We ran transition-state theory on optB88-vdW//r2SCAN+rVV10 on the reaction Ta(NMe2)5 → Ta(NMe2)4* + NMe2* (Ta(NMe2)5 = pentakis(dimethylamido)tantalum) at a full inhibitor layer of bis(dimethylamino)dimethylsilane (bound by SiMe2(NMe2)2 → SiC4H12N* + C2H6N*; 1.3 per nm²) on clean W(110) (supercell area 1.48 nm², p_gas = 10 Pa) (remark: not checked against measurements; the inhibitors move aside, over an unknown barrier; with estimated vibrations) and found that its activation energy of the reaction from the adsorbed state, from the local Arrhenius slope at 250 °C is 3.19 eV, its log10 of the first-order rate constant for reaction of the adsorbed species, in s⁻¹, at 250 °C is -21.1 and its log10 of the reactive uptake coefficient at 250 °C is -33.1.

When cubic BN in F-43m (under [110] uniaxial tensile stress) is calculated with r²SCAN, the small-strain Young's modulus is 925 GPa.

When the gas-phase reaction NH3 + Si(O)(OSiH3)2 → Si(OH)(NH2)(OSiH3)2 (second reactant: a molecular model of a silanone, which is an Si=O; surface modeled: silica) is calculated with r2SCAN-D4//ωB97X-D3(BJ) (remark: not checked against measurements), the heat of reaction ΔH at 298 K is -252.6 kJ mol⁻¹.

We ran transition-state theory on r2SCAN+rVV10 on Mo(CO)6 adsorbed on amorphous SiO2 with 4.1 Si-CH3 groups/nm² (supercell area 1.45 nm², p_gas = 10 Pa) (remark: not checked against measurements; one patch of a glass that a learned potential made; the slab may have a lower form) and found that its common logarithm of the fraction of sites occupied by the intact molecule at equilibrium at 250 °C, disregarding reactions is -8.3.

We ran r²SCAN on substitutional S on the Al site at the Σ7(321)[-111] symmetric tilt grain boundary in CsCl-type RuAl (solute coverage 3.0 atoms/nm²) and found that its shortest S-Ru contact is 2.21 Å, its shortest S-Al contact is 2.78 Å, its Bader charge on the sulfur solute is -0.62 e and its change in grain boundary normal expansion with respect to the clean boundary is -0.07 Å.

We ran r²SCAN on Se-substituted GaAs (F-43m, 3.12% Se occupancy on the As site, 6.9×10²⁰ cm⁻³) (without spin-orbit coupling, periodic arrangement of neutral dopant atoms, undoped bulk r2SCAN cell dimensions) (remark: not checked against measurements; the sampled k-points may miss some valleys) and found that its Fermi level referenced to the CBM in the charged, jellium-compensated undoped cell with as many conduction electrons is 0.744 eV.

We ran ωB97X-D3(BJ) on the gas-phase complex formed between VOCl3 and NH3 prior to the addition step that gives V(NH2)(OH)Cl3 (multiplicity: singlet) and found that its entropy relative to the separated reactants at 298 K and 1 bar is -142.9 J/(mol K) and its Σq_Hirshfeld (atoms of reactant 1) is -0.29 e.

When an O atom (neighbours Zn at 1.93 Å (which has 3 O), Zn at 1.96 Å (4 O), In at 2.08 Å (6 O), Zn at 2.25 Å (5 O); 3.24 Å from the defect) at an O vacancy (charge +1; the missing O was bonded to 4 Zn; nearest metals Zn at 1.9 Å, Zn at 1.9 Å, Zn at 2.7 Å, Zn at 2.7 Å and Zn at 3.4 Å) in amorphous In-Ga-Zn oxide (In:Ga:Zn = 1:1:4) is calculated with r²SCAN (remark: not checked against measurements; a learned potential made the glass; it may ionize in a larger cell; this form is never the stable one in HSE06), the oxygen-17 isotropic hyperfine coupling (HFC) is -29.8 MHz, the oxygen-17 principal hyperfine parameter A of smallest magnitude is -23.2 MHz, the principal value of A(¹⁷O) with the second-largest magnitude is -23.4 MHz and the oxygen-17 principal hyperfine parameter A of largest magnitude is -42.7 MHz.

When the reaction Si3H8* + Br* → SiH3SiH2SiH2* + HBr* on Si-terminated ZrSi2(021) (axes c < a < b) is calculated with harmonic transition-state theory on r2SCAN+rVV10//rev-vdW-DF2 (remark: the same calculation in rev-vdW-DF2 missed its lab check on barriers), the log10(k_rev/s⁻¹) at 300 °C, per site at unit coverages is 2.2.

When MoCl5 adsorbed on bare β-Mo2N(001) (coverage 0.69 per nm², intact) is calculated with rev-vdW-DF2 (remark: the same calculation in r2SCAN+rVV10 missed its lab check; the surface is metastable, as it has a lower form), the adsorption energy E_ads (negative = exothermic) is -6.48 eV.

When the reaction Si-CH3 + HF → Si-F + CH4 of one molecule with one Si-CH3 bond in carbon-doped oxide (SiCOH) with two CH3 for every three Si (amorphous Si27C18O45H54 model) (TS for breaking one 1.83 Å Si-C bond singled out for low TS energy, attacked Si center bearing 3 O and 1 C, outgoing C attached to 3 H and 1 Si with its other bonds 110°, 111° and 113° from the one that breaks) is calculated with r2SCAN+rVV10 (remark: the glass is a bond-switching model), the ν_imag (rest of the glass frozen) is 737 cm-1, the separation between the Si under attack and the departing C is 2.07 Å, the Si(attacked)–F(molecule) distance is 1.92 Å, the distance of the transferred hydrogen atom from the molecule's fluorine atom is 1.22 Å and the d(C_leaving–H_transferred) is 1.31 Å.

When Sb-doped Si (Fd-3m, 3.9×10²⁰ cm⁻³, 0.781 at.% substitutional Sb) (without spin-orbit coupling, periodic arrangement of neutral dopant atoms, undoped bulk r2SCAN cell dimensions) is calculated with LAK on r2SCAN geometries (remark: not checked against measurements), the doped-to-undoped band velocity ratio at the Fermi surface, corrected for supercell band folding is 1, the spectral weight of the unfolded band at the Fermi surface is 97 %, the projection of the band onto Sb atoms at the Fermi surface is 3.5 % and the replaced-atom character of the undoped band at the Fermi surface is 0.8 %.

We ran B2GP-PLYP-D3(BJ)//ωB97X-D3(BJ) on electron-attachment-induced ligand dissociation of gaseous HfCl4(thf) into HfCl4⁻ and THF (thf: tetrahydrofuran) (remark: not checked against measurements) and found that its thermochemical threshold Eth(0 K) is 0.00 eV.

When an Al atom (bonded to 2 C and Cl, and to F of the surface) of intact adsorbed AlMe2Cl on amorphous Al2O3 bearing 7.2 fluorine atoms per square nanometer (θ = 0.90 nm⁻²) is calculated with r2SCAN on r2SCAN+rVV10 geometries (remark: one small patch, and a learned potential made the glass; the surface is metastable, as it has a lower form; a bond of the surface opens), the ground-state Bader charge of Al is 2.33 e, the net Bader charge of the core-ionized aluminum atom, core-hole charge included is 2.44 e and the ΔN_Bader of the adsorbate (core-hole state minus ground state, overestimates charge transfer) is 0.12.

When the gas-phase dissociative electron attachment e⁻ + GeMe3Cl → GeMe3⁻ + Cl is calculated with B2GP-PLYP-D3(BJ)//ωB97X-D3(BJ) (remark: not checked against measurements), the thermochemical threshold Eth(0 K) is 3.31 eV.

We ran r2SCAN with semicore states on a Zn atom (bonded to 4 O at 1.95 to 2.12 Å) in amorphous InGaZnO4 of low density (4.75 g/cm³) (defect-free, quenched sample 6) (remark: such values missed their lab check; a learned potential made the glass) and found that its ⁶⁷Zn quadrupolar coupling constant C_Q is 27.3 MHz.